Calculated properties

plasma-free ALD of Rh metal on Rh(111) with [RhCl(CO)2]2 and B2H6, doses: 10 Pa for 2 s then 100 Pa for 10 s, with 5 s purges | a mean-field microkinetic model on rev-vdW-DF2 (worse than guessing on published processes) (remark: this model missed its lab check; the model has no sink for the precursor's carbon, so any that stays limits growth; saturation is unsure, as dense layers rebuild the surface; self-limited growth, with solid RhB favoured) | net GPC (Rh, 100 °C): 0.19 atoms/nm²